We ran DFT-r2SCAN on the (001) facet of Fe₅Ni₆Ge in Immm, orthorhombic (10.5 Å thin film) and found that its specific surface energy is 2.5 J m⁻². We ran DFT-HSE06 on the (110) facet of RuIrO₄ in I4₁md, tetragonal (11.2 Å thin film) (remark: doubtful: it includes the strain energy of another functional's geometry) and found that its specific surface energy is 2.2 J m⁻². When the (010) facet of Ag₂CdSiS₃Te in Cm, monoclinic (15.7 Å thin film) is calculated with DFT-r2SCAN, the specific surface energy is 0.3 J m⁻². When the (100) facet of V₄N₃ in I4/mmm, tetragonal (10.1 Å thin film) is calculated with PET-OMAD-S (machine-learned potential), the specific surface energy is 1.3 J m⁻². We ran DFT-HSE06 on the (112̄0) facet of LuTlPo₂ in R3̄m, rhombohedral (8.8 Å thin film) and found that its specific surface energy is 0.4 J m⁻². When the (11-20) surface of In3Al2PSb4 in R3m (8.8 Å film) is calculated with r2SCAN+D4+SOC (remark: doubtful: it includes the strain energy of another functional's geometry), the specific surface energy is 0.6 J m⁻². When the (010) facet of Ru₅Rh in Cm, monoclinic (8.1 Å thin film) is calculated with DFT-r2SCAN, the specific surface energy is 3.5 J m⁻². When the (112̄0) facet of magnesium monoxide in P6₃mc, hexagonal (4.9 Å thin film) is calculated with DFT-PBEsol, the specific surface energy is 1.4 J m⁻². Experiment gives MgO (phase not stated) a surface energy of 1.2 J/m² (single crystal, 77 K, approximate mean effective surface energy to initiate cleavage, pre-cracked and tested at -196 C, double-cantilever beam cleavage).